Computed values

In2Ga2PAsSb2 (Amm2) was studied in r2SCAN, where its E_form equals -0.3 eV per atom. MgSnSi2O6 (R-3) (R3 order with 25% unlike pairs) was studied in rev-vdW-DF2, where its E_form equals -2.6 eV per atom. LaSb2O4Cl (P4/mmm) was studied in r2SCAN, where its E_form equals -2.2 eV per atom. C6H12N4O8Ge (P-1) was studied in HSE06+D3(BJ) (remark: doubtful: the cell isn't fully relaxed), where its E_form equals -0.3 eV per atom. Within r2SCAN, WMo4Ge3 (I4/mcm) is found to have an E_form of -0.1 eV per atom. Mo2C (molybdenum hemicarbide) (I4/mcm) was studied in RPA@r2SCAN, where its E_form equals 0.2 eV per atom. Experimentally, Mo2C (phase not stated) has a formation enthalpy of -11 kcal/mol (298 K, combustion calorimetry). Within rMS-RPBEl, Bi3TiAl2O9 (P-3m1) (remark: doubtful: it includes the strain energy of another functional's geometry) is found to have an E_form of -1.8 eV per atom. Within SevenNet-l3i5 (machine-learned potential), Co7Au2 (P-31m) is found to have an E_form of 0.2 eV per atom. Within RPA@r2SCAN, MgY2Ag (P4/mmm) is found to have an E_form of -0.2 eV per atom. Within HSE06+D3(BJ), C22H2F10O2Se3 (P-1) (remark: doubtful: the cell isn't fully relaxed) is found to have an E_form of -0.4 eV per atom. Cs2KPb2Cl8 (P-1) was studied in r2SCAN, where its E_form equals -1.6 eV per atom. HfCr2In (P4/mmm) was studied in r2SCAN (remark: not the ground state), where its E_form equals 0.2 eV per atom. Cs2CuF4 (I4/mmm) was studied in HSE06 (remark: doubtful: it includes the strain energy of another functional's geometry), where its E_form equals -2.4 eV per atom. CsCl-type neptunium monotelluride was studied in MACE-MPA-0 (machine-learned potential), where its E_form equals -0.6 eV per atom. Ni6Al5Si (Cmmm) was studied in BLYP (remark: doubtful: it includes the strain energy of another functional's geometry), where its E_form equals -0.5 eV per atom. Within vdW-DF2, C4H6S4 (P2_1/c) is found to have an E_form of -0.1 eV per atom. Pd5AuBi (P4/mmm) was studied in WC (remark: doubtful: it includes the strain energy of another functional's geometry), where its E_form equals -0.1 eV per atom. Cu2SnAs2 (I-42d) was studied in HSE06 (remark: doubtful: it includes the strain energy of another functional's geometry), where its E_form equals 0.0 eV per atom. Cd7S2Se2Te3 (C2/m) was studied in PET-OMat-S (machine-learned potential), where its E_form equals -0.4 eV per atom. LiIn3P2Te2 (P-4m2) was studied in PBEsol, where its E_form equals -0.4 eV per atom. Within MACE-MPA-0 (machine-learned potential), NbVRh6 (P-6m2) is found to have an E_form of -0.4 eV per atom. Nb2Co3Al (P4/mmm) was studied in TM, where its E_form equals -0.2 eV per atom. Within HSE06, Sr2IrPt (R3m) (remark: doubtful: it includes the strain energy of another functional's geometry) is found to have an E_form of -0.5 eV per atom. Within SCAN+rVV10, Ni7Ge (Fm-3m) (remark: doubtful: it includes the strain energy of another functional's geometry) is found to have an E_form of -0.1 eV per atom. 2H-niobium disulphide was studied in PET-OMAD-S (machine-learned potential) (remark: doubtful: it includes the strain energy of another functional's geometry), where its E_form equals -1.1 eV per atom. Experimentally, NbS2 (phase not stated) has a formation enthalpy of -356 kJ/mol (298.15 K). Within HSE06, LaIrCoO6 (P312) (remark: doubtful: it includes the strain energy of another functional's geometry) is found to have an E_form of -1.6 eV per atom. Within r2SCAN, Ca2PbCl6 (P-31m) (remark: doubtful: it includes the strain energy of another functional's geometry) is found to have an E_form of -2.3 eV per atom. Sc4MoIr3 (I4/mmm) was studied in r2SCAN (remark: doubtful), where its E_form equals -0.7 eV per atom. AuZrP2 (P4/nmm) was studied in MS-B86bl, where its E_form equals -0.6 eV per atom. BaIrCu2 (R-3m) was studied in r2SCAN+rVV10, where its E_form equals -0.1 eV per atom. Within PET-OMat-S (machine-learned potential), Fe3Ru2Pt4Ni3 (P2/m) (remark: not the ground state) is found to have an E_form of -0.1 eV per atom. Within PET-OMat-S (machine-learned potential), CaFeRhP2 (C2) is found to have an E_form of -0.9 eV per atom.